When an Al–P defect pair (Al_Ge–P_Ge) in alpha-quartz germanium dioxide [P3₁21, no. 152] (q = 0, point group C1) is calculated with HSE06 at r2SCAN's lattice, the mean separation of the defect's phosphorus atom from 4 neighbouring oxygen atoms is 1.536 Å and the mean separation of the defect's aluminum atom from 3 neighbouring oxygen atoms is 1.728 Å.
We ran r2SCAN on a La–P defect pair (La_Hf–P_Si) in hafnium silicate [I4₁/amd, no. 141] (0 charge state, C_2v configuration) and found that its mean separation of the defect's phosphorus atom from 4 neighbouring oxygen atoms is 1.533 Å and its total spin moment m_spin is 0 μB.